Calculated properties

[non-SCC DFTB (tight binding)] C2Si3 (Cm), [100] axis strained uniaxially by -3.6%: strain energy = 7.812 meV/atom, uniaxial stress (tension positive) = -5.591 GPa
[MACE-MPA-0 (machine-learned potential)] ditantalum pentoxide (Ta2O5) (Cmmm), [001] axis strained uniaxially by +1.5%: strain energy = 5.995 meV/atom, uniaxial stress (tension positive) = 8.827 GPa
[PBEsol] CuGaSTe (R3m), +1% uniaxial strain along [0001]: strain energy = 0.659 meV/atom, uniaxial stress (tension positive) = 1.021 GPa
[PBE] MoWSe4, sheet, strained +4% along both in-plane axes: strain energy = 39.54 meV/atom, average in-plane stress σ2D (+ tensile, − compressive) = 4.726 N/m
[PET-OMat-S (machine-learned potential)] Ni3PdGeSi3 (Pm), (100) biaxial strain, ε = -0.75%: strain energy = 0.727 meV/atom, direction-averaged in-plane stress σip (positive for tension) = -1.212 GPa
[PBE] AlInSb2 (R3m), shear strain of +2.25% between the [1-100] and [0001] directions: strain energy = 1.087 meV/atom, shear stress = 0.464 GPa
[rigid-ion Morse (force field)] Zn2MgO3 (P3m1), +1.5% biaxial (0001) strain at constant perpendicular cell length: strain energy = 5.197 meV/atom, direction-averaged in-plane stress σip (positive for tension) = 4.548 GPa
[r²SCAN] K2NiF4-type distrontium stannate (I4/mmm), (110) biaxial strain, ε = +1.6%: strain energy = 5.249 meV/atom, direction-averaged in-plane stress σip (positive for tension) = 3.658 GPa
[PET-OMAD-S (machine-learned potential)] orthorhombic platinum monosilicide (Pnma), [100] axis strained uniaxially by +2%: strain energy = 2.412 meV/atom, uniaxial stress (tension positive) = 2.592 GPa
[SevenNet-l3i5 (machine-learned potential)] rhombohedral elemental antimony, [1-100] axis strained uniaxially by -1.5%: strain energy = 0.871 meV/atom, uniaxial stress (tension positive) = -0.569 GPa
[CHGNet 0.3.0 (machine-learned potential)] ZnMnTe2 (R-3m), [0001] axis strained uniaxially by +2.4%: strain energy = 1.179 meV/atom, uniaxial stress (tension positive) = 0.630 GPa
[PBEsol] In2CaSi2 (P4mm), (001) biaxial strain, ε = -1%: strain energy = 2.050 meV/atom, direction-averaged in-plane stress σip (positive for tension) = -1.078 GPa